Computed values

amorphous In-Ga-Zn oxide (In:Ga:Zn = 3:2:1), O atom (bonded to 2 In, 1 Ga and 1 Zn at 1.88 to 2.65 Å), defect-free, quenched sample 6 by HSE06 on r2SCAN geometries (remark: such values missed their lab check; a learned potential made the glass) -> C_Q (e²qQ/h) of ¹⁷O 4.63 MHz